Calculated properties

r2SCAN+rVV10 predicts that a substrate-free HfO2 film with a thickness of 8 cation layers, cut parallel to the (011) plane of the polar Pca21 crystal (P ∥ c, 2 × (O → 2 F) per face, 37 Å² cell) (remark: not checked against measurements) has a mean bond length of F bound to 1 cation (at the polarization's negative face) of 1.88 Å, a mean Bader charge of F bound to 1 cation (at the polarization's negative face) of -0.65 e, a mean d(M–F_2c) at the P⁻ surface of 2.12 angstrom, an average partial charge (Bader) of F with cation coordination number 2 at the negative polar surface of -0.76 e, a mean d(M–O_3c) at the P⁻ surface of 2.06 angstrom and an average partial charge (Bader) of O with cation coordination number 3 at the negative polar surface of -1.27 e. r2SCAN+rVV10 predicts that an m-Hf0.5Zr0.5O2 (-101) slab in vacuum (P21/c, 8 cation layers) (alternating planes of hafnium and zirconium, uptake of 1 HF per 35 Å² cell on each face) (remark: not checked against measurements) has an average bond length of surface F bonded to 1 cation of 1.92 angstrom, a mean q_Bader of surface F bound to 1 cation of -0.71 e, an average surface M–O_3c bond length of 2.10 angstrom, an average q_Bader of surface O bound to 3 cations of -1.31 e, an average M–OH bond length for surface OH coordinated to 2 cations of 2.18 angstrom and a ⟨q_Bader⟩ of μ_2-OH at the surface of -0.68 e. r2SCAN+rVV10 predicts that a t-ZrO2 (101) slab in vacuum (P42/nmc, 5 cation layers) (4 adsorbed HF per face per 45 Å² surface unit cell, indices based on a 3.6 × 3.6 × 5.2 Å unit cell) (remark: not checked against measurements) has an average bond length of surface F bonded to 1 cation of 2.00 angstrom, a mean q_Bader of surface F bound to 1 cation of -0.74 e, an average surface M–F_2c bond length of 2.23 angstrom, an average q_Bader of surface F bound to 2 cations of -0.79 e, an average surface M–O_3c bond length of 2.08 angstrom and an average q_Bader of surface O bound to 3 cations of -1.29 e.